First-principles data

Within DFT (LDA), ordered PbSe0.25Te0.75 in R-3m, no. 166 (biaxial ε∥ = +2.4%, (0001) plane) is found to have a volume of 31.9 Å³/atom.
EuReC2 in Cmcm, no. 63 was studied in PBE+U, where its largest spin moment on one atom equals 6.670 μB.
Na2NiCl4 in I41/amd (+1.5% biaxial strain in the (001) plane) was studied in PET-OMat-S (machine-learned potential), where its volume equals 23.9 Å³/atom.
TiSeTe in P-3m1, no. 164 was studied in DFT (PBE), where its density of states within about 0.2 eV of the Fermi level equals 0.438 states/eV per atom.
LaGa5Al2O12 in R3, no. 146 was studied in MACE-MPA-0 (machine-learned potential), where its lowest optical phonon at the zone centre (negative if imaginary) equals 97.78 cm⁻¹.
Within DFT (PBEsol), TaMoS3Se in P3m1, no. 156 (biaxial ε∥ = +1.6%, (0001) plane) is found to have a calculated band gap of 0.00 eV.
Pb3SnTi2O9 in P4/mmm, no. 123 was studied in B3LYP, where its calculated smallest direct gap equals 3.284 eV.
TaTiRe2 in P2/m, no. 10 (biaxial ε∥ = -0.5%, (001) plane) was studied in DFT (PBE), where its volume equals 15.7 Å³/atom.